Computed values

(Zn, W) co-doped layered hexagonal GaN with 37.5% Zn and 12.5% W on the cation sites, layers held flat, zero pressure, one Ga24Zn18W6N48 SQS | r²SCAN+rVV10 (remark: not checked against measurements; an electronic state is unsure) | cell length a 3.348 Å | cell length c 4.753 Å
reaction Al(CH3CH(CH2)CH3)I2* → Al(CH3CH(CH2)CH3)I* + I* on Al/Cu-terminated θ-CuAl2(101) | harmonic transition-state theory on rev-vdW-DF2 (remark: this method missed its lab check on barriers) | 200 °C forward rate constant, log10(k/s⁻¹) 12.2 | 300 °C forward rate constant, log10(k/s⁻¹) 12.3 | 400 °C forward rate constant, log10(k/s⁻¹) 12.3 | log10 of the site-normalized backward rate constant in s⁻¹ at unit coverages, 300 °C 11.6 | log10 of the reaction probability per gas-surface collision at 300 °C 0.0
GaSb (F-43m) with Si on 6.25% of the Ga sites (1.1×10²¹ cm⁻³), periodic array of neutral dopants, at the undoped r2SCAN+rVV10 lattice | r2SCAN (remark: rough, as the carriers share unlike valleys) | mean linear strain ε_lin if the fixed-cell constraint were released 0.184 % | lattice strain Δa/a_0 normalised by the number of dopant atoms per unit volume 1.68 Å³
a-InGaZnO4 cooled at a rate of 3 × 10¹² K/s, O atom (neighbours Ga at 1.87 Å (which has 4 O), Ga at 1.95 Å (6 O), In at 2.07 Å (5 O)), quenched, defect-free, sample ID 5, 1 eV broadening applied, energy calibrant: measured ZnO peak | LAK with a full core hole on r²SCAN geometries (remark: such values missed their lab check; a learned potential made the glass) | E_onset (O K-edge, σ = 0.25 Mb) 532.15 eV | normalized first moment of the O K-edge XAS spectrum over 528–548 eV 538.66 eV | position of the 1st of 4 absorption peaks at the O K edge 535.1 eV | photon energy of O K-edge absorption peak 2 of 4 537.2 eV | position of the 3rd of 4 oxygen K-edge X-ray absorption peaks 540.4 eV | position of the 4th of 4 absorption peaks at the O K edge 547.0 eV
amorphous phase of In-Ga-Zn-O with 1:3:2 cation stoichiometry, O atom (bonded to 2 Ga and 1 Zn; 3.21 Å from the defect) at an O vacancy holding one H (charge -1; as H on metal; the missing O was bonded to 2 Ga and 1 Zn; nearest metals Ga at 1.5 Å, Ga at 1.7 Å, Zn at 2.3 Å, Ga at 3.2 Å and Ga at 3.3 Å) | r2SCAN (remark: not checked against measurements; a learned potential made the glass; metals trap two of the electrons, and in HSE06 such forms are almost never as stable as charge +1; without the cell's charged background, about 0.2 eV higher per unit of positive charge; with the core hole its sign may differ) | initial-state oxygen 1s core-electron binding energy minus its mean value in the film without defects -0.08 eV | initial-state O 1s core-level shift (CLS) from the same atom's binding energy in the pristine structure -0.15 eV
Pd2Al3 (space group P-3m1, no. 164), freestanding 1.17-nm-thick (10-10)-oriented thin film, 10 atomic layers thick, Al-terminated top and bottom, current in the [0001] direction at 300 K | PBEsol + non-self-consistent spin-orbit coupling on rescaled r²SCAN geometries (remark: not checked against measurements) | Sharvin conductance per unit width 5.16 G₀/nm | specific ballistic conductance G_b/A 0.343 ×10¹⁵ S/m² | ratio of ballistic conductance per cross-sectional area to that of the bulk 0.764 | CRTA conductivity divided by the bulk value at identical τ 0.616
Rh (metallic rhodium) (space group Fm-3m, no. 225), interstitial carbon paired with off-centre substitutional fluorine on the rhodium site, 108-site supercell, C–F distance 2.52 Å, no shared host neighbors, C coordinated by 5 Rh and F by 4 Rh | r2SCAN (remark: not checked against measurements; may include binding to the vacancy beside F) | binding energy (positive for attraction) 0.438 eV
amorphous In-Ga oxide (In:Ga = 1:5), In atom (with a share of the trapped electrons; neighbours O at 2.11, 2.15, 2.17 and 2.32 Å; nearest metal Ga at 2.62 Å; 2.23 Å from the defect) at an O vacancy (charge 0; the missing O was bonded to 2 In and 2 Ga; nearest metals Ga at 1.0 Å, Ga at 2.2 Å, In at 2.2 Å, In at 2.8 Å and Ga at 3.2 Å) | r2SCAN (remark: such values missed their lab check, which had only other elements; a learned potential made the glass) | nuclear quadrupole interaction constant C_Q(¹¹⁵In) -250 MHz | asymmetry parameter of the nuclear quadrupole interaction 0.79
alpha-gallium(III) nitride, complex of In replacing Ga and Ge replacing Ga, charge +1, atom: In with 4 N at 2.09 to 2.14 Å, part of the defect | HSE06 ΔSCF on r²SCAN geometries (remark: such values missed their lab check, which had only other elements) | In 3d XPS chemical shift vs. In on the Ga site (q = 0) 0.48 eV
the transition state for diffusion of H into the Ru(10-10) surface, the most weakly bound atom of an adsorbed layer of 10.1 H atoms/nm² (7 per cell), with the others left on the surface, between its most stable site up to 2.15 Å deep and that 2.15 to 4.3 Å deep | rev-vdW-DF2 (remark: the saddle leads to a state with another adatom moved) | Δz of H from the topmost clean-surface atoms (positive outward) -2.41 Å | H–Ru NN distance 1.67 Å | distance from H to its nearest H neighbor in the adlayer 4.01 Å | H Bader charge -0.19 e
short-circuited Mo(110)/Hf0.5Zr0.5O2(001)/Mo(110) capacitor with a polar Pca2_1 film, N = 8 cation planes, ordered solid solution, bcc Mo coherently strained to the film, abrupt single-domain slab, P measured from cubic Fm-3m fluorite, one monolayer of W in place of the top electrode's first plane, polarized away from the top interface | PBEsol on r²SCAN+rVV10 geometries (remark: not checked against measurements) | change in the top-interface n-type Schottky barrier height relative to the unmodified interface -0.05 eV
clean rutile SnO2 (110) surface, ordered monolayer of the phosphonic acid C12H27O3P (R-PO(OH)2 → RPO3H* + H*, R = dodecyl, H* on a surface anion), 2-molecule cell, 3.11 molecules/nm² | BEEF-vdW on rev-vdW-DF2 geometries (remark: this kind of calculation missed its lab check; sensitive to the slab's thickness; such changes were mostly too negative; a proton has passed between the heads, so the equation gives their average form) | work function shift ΔΦ on coating (vacuum-level step, excluding band bending) -1.28 eV
a-GaZnO (Ga:Zn = 1:5), Zn atom (bonded to 4 O; 3.16 Å from the defect) at an O vacancy with one H 2.4 Å away (charge -1; as H on metal; the missing O was bonded to 4 Zn; the metals nearest to the vacant site are Zn at 1.6 Å, Zn at 1.6 Å, Zn at 1.8 Å, Zn at 2.3 Å and Zn at 3.2 Å) | HSE06 on r²SCAN geometries (remark: such values missed their lab check; a learned potential made the glass; the structure isn't a minimum in HSE06; it may ionize in a larger cell; metals trap two of the electrons, and in HSE06 such forms are almost never as stable as charge +1) | ⁶⁷Zn quadrupole coupling constant (C_Q) 17.6 MHz
Ni (nickel) (space group Fm-3m, no. 225), freestanding 0.4-nm-thick (111)-oriented thin film, thickness of 2 atomic planes | PBEsol | density of states at the Fermi level 1.76 states/(eV atom)
GaP (gallium(III) phosphide) (space group F-43m, no. 216), manganese on a gallium site at a coherent twin boundary (CTB) on (111), rotation-type twin, total supercell charge -1 | r²SCAN (VASP) (remark: not checked against measurements; uncertain by about 0.005 eV from the potential step across the fault) | dopant segregation energy at the site closest to the fault plane, taken from the side of the polar fault with the lower dopant energy, negative values meaning segregation is favored -0.019 eV
single Pd adatom at a triangular-microfacet step edge (B step) on the (0001) face of Hf | r²SCAN+rVV10 (remark: the slab's magnetism may be an artefact) | relative energy of the lower-edge step site (terrace = 0) -0.417 eV
hafnon (hafnium orthosilicate), Au in an interstitial position, in the lowest-energy configuration along its migration path | PBEsol (remark: a rival form or path lies close; not checked against measurements) | relaxation volume for q = -1, E_F at the VBM 13.8 Å³ | ΔV_rel (q = -1, E_F = E_C) 10.2 Å³
zincblende boron monoarsenide, Bi replacing B, total magnetic moment 1 μB for q = +1 and 0 μB for q = 0 | r2SCAN (remark: such values missed their lab check) | PL FWHM (0 K, electron capture, initial charge +1) 0.04 eV | PL band width W(0 K) for hole capture by the 0 state 0.10 eV
amorphous phase of In-Ga-Zn-O with 3:1:1 cation stoichiometry, Zn atom (bonded to 4 O; 2.98 Å from the defect) at an O vacancy holding two H (charge 0; as two H on metals; the missing O was bonded to 3 In and 1 Zn; nearest metals In at 2.1 Å, In at 2.1 Å, Zn at 2.3 Å, In at 2.5 Å and Zn at 2.9 Å) | r2SCAN (remark: such values missed their lab check; a learned potential made the glass) | ⁶⁷Zn quadrupole coupling constant (C_Q) 17.8 MHz | asymmetry parameter of the nuclear quadrupole interaction 0.23
CH adsorbed on Ir(111) precovered with 5.8 CH3C per nm², 1.03 nm² cell | r²SCAN+rVV10//rev-vdW-DF2 (remark: the same calculation in rev-vdW-DF2 missed its lab check on clean surfaces) | formation energy w.r.t. CH4(g) + H2(g) 0.81 eV | ΔΔE_ads vs. clean surface (positive = weaker binding) 0.40 eV
initially bare Y2O3(111) slab in the bixbyite structure with 1.5 O/nm² removed and 2 Br added in place of each, reaction O(surface) + 2 HBr(g) → 2 Br(surface) + H2O(g), 1.94 nm² slab cell | rev-vdW-DF2//r²SCAN+rVV10 (remark: not checked against measurements) | average reaction energy from zero to this coverage -3.45 eV | average ΔE of reaction over the coverage range from 0.5 per nm² to the present coverage -3.37 eV
amorphous HfO2 with 6.7 OH per nm², Cl atom (bonded to Si, and to Hf of the surface; one of 2 alike) of intact adsorbed SiMeCl3, coverage 0.84 per nm² | r²SCAN on r²SCAN+rVV10 geometries (remark: one small patch, and a learned potential made the glass; at best metastable, as a reacted form is lower; a bond of the surface opens) | ground-state partial charge on Cl from Bader analysis -0.74 e | Bader atomic charge q(Cl) in the core-hole final state, hole charge counted 0.00 e | number of electrons gained by the adsorbate on core-hole formation from Bader analysis, which overestimates the charge transfer 0.17
Si(111), with one OH on each top Si atom, ordered monolayer of the silanetriol C10H7F17O3Si (O-H* + R-Si(OH)3 → O-Si(OH)2R* + H2O, R = 1H,1H,2H,2H-perfluorodecyl), 2-molecule cell, 2.23 molecules/nm² | rev-vdW-DF2 (remark: this kind of calculation missed its lab check; such tilts were far too large; the silanes aren't cross-linked) | mean θ_tilt (tail axis to surface normal) 54.5 °
solvated second intermediate (INT2) in H3O⁺-assisted HF cleavage of the Zr-O bond of cluster Zr(OH)F2-OZr(OH)3 (ZrO2 model) in aqueous solution, 3 further explicit waters, etchant at 1 mol/L, its parts already together, a path on which the metal first binds the new group; at this point: with the bond whole and a new group other than water on the metal | B3LYP-D4/C-PCM | d(Zr–O) for the bond to the leaving group 2.138 Å
alpha-quartz GeO2 (space group P3121), Ti on Ge's site, charge +1, spin 1/2, about C1 symmetry, nucleus: Ge with 4 O at 1.73 to 1.76 Å, 4.22 Å from the atom with the most spin | r²SCAN on HSE06 geometries (remark: a lower, rearranged state exists; the isotropic part lacks core polarization) | ⁷³Ge Fermi contact hyperfine interaction 2.54 MHz | ⁷³Ge axial hyperfine parameter b (defined by A∥ = a + 2b) -0.04 MHz
amorphous In-Ga oxide (In:Ga = 3:1), In atom (bonded to 5 O; to 6 O without the defect; 3.60 Å from the defect) at interstitial H (charge -1; as a hydroxyl; nearest metals In at 2.5 Å, In at 2.5 Å, In at 2.8 Å, In at 3.0 Å and In at 3.3 Å) | r2SCAN (remark: such values missed their lab check, which had only other elements; a learned potential made the glass; it may ionize in a larger cell; metals trap two of the electrons, and in HSE06 such forms are almost never as stable as charge +1; includes a lasting rearrangement of the glass; the sign means little, as η is near 1) | nuclear quadrupole interaction constant C_Q(¹¹⁵In) 139 MHz | asymmetry parameter of the nuclear quadrupole interaction 0.94
interstitial H near the interface of HfO2 on In-terminated InAs(001), 6.2 Å into the InAs from interface 1, the upper cation-terminated (001) face of InAs against HfO2, bonded to 1 As at charge +1, bonded to 1 In at charge -1 | HSE06 (remark: one site in one model; one charge is only metastable; this method missed its lab check) | energy of the +1/0 transition level relative to the valence-band edge of InAs 1.18 eV | E_C − E_t (+1/0, InAs) -0.93 eV | +1/0 trap level above the valence band edge of amorphous HfO2 3.71 eV | E_C − E_t (+1/0, a-HfO2) 1.84 eV
surface reaction SiCl4* → SiCl3* + Cl* over Si-terminated CoSi2(111) with a preadsorbed cyclopentadienyl density of 3.4 per nm², slab cell with a surface area of 1.49 nm² | harmonic transition-state theory on r²SCAN+rVV10//rev-vdW-DF2 (remark: the same calculation in rev-vdW-DF2 missed its lab check on clean surfaces' barriers; the barrier may be too high, as the path starts above the reactants' lowest state; the surface itself rearranges; the layer rearranges into a higher form than its reference, and a lower one may exist; the search may have missed a lower arrangement of the layer; the barrier may be too low, as DFT didn't follow the whole path; may be too fast, as any rise to the separated fragments isn't counted) | 200 °C forward rate constant, log10(k/s⁻¹) -6.7 | 300 °C forward rate constant, log10(k/s⁻¹) -3.2 | 400 °C forward rate constant, log10(k/s⁻¹) -0.7 | common logarithm of the reaction probability per surface collision from the gas phase at 300 °C, layer blocking not included -15.2
amorphous In-Ga-Zn oxide (In:Ga:Zn = 2:1:3), Zn atom (bonded to 5 O; to 4 O without the defect; 2.56 Å from the defect) at interstitial H (charge -1; as a hydroxyl; nearest metals Zn at 2.3 Å, Zn at 2.4 Å, Zn at 2.5 Å, Zn at 2.6 Å and In at 2.8 Å) | r2SCAN (remark: such values missed their lab check; a learned potential made the glass; metals trap two of the electrons, and in HSE06 such forms are almost never as stable as charge +1; includes a lasting rearrangement of the glass) | ⁶⁷Zn quadrupole coupling constant (C_Q) -25.3 MHz | asymmetry parameter of the nuclear quadrupole interaction 0.67
HfF4(100), ligand transfer F* + SiBr4 → Br* + SiFBr3, which hands Br to a top Hf atom (originally bonded to 6 F), 1.52 nm² cell | RPBE//r²SCAN+rVV10 (remark: not checked against measurements) | E_ads of the reactant prior to reaction (more negative = stronger binding) 0.69 eV | energy of reaction from the isolated reactants to the adsorbed products, without desorption 0.69 eV | energy of the separated products relative to the separated reactants, in the most stable surface configuration found -0.06 eV
H-covered Si(001)-2×1, reaction GeH3SiH3(g) + H* → GeH3* + SiH4(g) (exchange with a surface group; the molecule's Ge atom gives one of its own H atoms to the leaving group, and takes the surface's) at a surface Ge atom next to Si, 2.36 nm² cell | r²SCAN+rVV10 | length of the new Ge-Ge bond in the product 2.42 Å | d(Ge–H) of the new bond in the product 1.53 Å
alpha-cristobalite SiO2 (101) surface, single silanol coverage 4.9 /nm², reaction O-SbCl2* + H2S → O-SbCl(SH)* + HCl (co-reactant's ligand exchange; following O-H* + SbCl3 → O-SbCl2* + HCl; the grafted Sb is bonded to one O of the surface), in-plane supercell area 1.63 nm² | transition-state theory on rev-vdW-DF2//r²SCAN+rVV10 (remark: r2SCAN+rVV10 missed its lab check on barriers; a higher saddle may lie on the way; the products lie above the transition state) | log₁₀ of the rate of crossing the barrier from the gas, per free site, in s⁻¹, at p = 1 Torr and T = 100 °C -1.2 | log₁₀ of the rate of crossing the barrier from the gas, per free site, in s⁻¹, at p = 1 Torr and T = 200 °C -0.6 | log₁₀ of the rate of crossing the barrier from the gas, per free site, in s⁻¹, at p = 1 Torr and T = 300 °C -0.2 | log₁₀ of the rate of crossing the barrier from the gas, per free site, in s⁻¹, at p = 1 Torr and T = 400 °C 0.1 | log₁₀ of the first-order rate constant for reaction from the adsorbed state, in s⁻¹, at 100 °C 3.3 | log₁₀ of the first-order rate constant for reaction from the adsorbed state, in s⁻¹, at 200 °C 4.9